crystal, system, theory, remark, result
uncovered (110) face of tungsten, "surface W atom (bonded to 10 W, and to N of the adsorbate; 0.1 Å above the adsorbate-free surface's top heavy atom; one of 2 alike) beside intact adsorbed N2, coverage 0.88 per nm²", RPBE ΔSCF on r²SCAN+rVV10 geometries, "its lab check passed, but had no case like this", "W 4f7/2 binding energy (referenced to the Fermi level, calibrated to one measured line) 31.47 eV; XPS chemical shift of W 4f7/2 from the substrate component 0.07 eV"
W(110)/a-SiO2/W(110) stack with 1.8 extra O atoms per nm², W atom (bonded to 2 O at 2.04 to 2.25 Å and 7 W at 2.60 to 3.19 Å; in the electrode's outer plane) in a stack, r²SCAN ΔSCF, "atoms' shifts narrowly missed their lab check; one small model of the interface; the stack has a lower, rebuilt form", "W 4f7/2 binding energy relative to the Fermi level, calibrated to one measured line 31.17 eV; shift in W 4f binding energy from its average over the electrode's interior tungsten atoms 0.07 eV"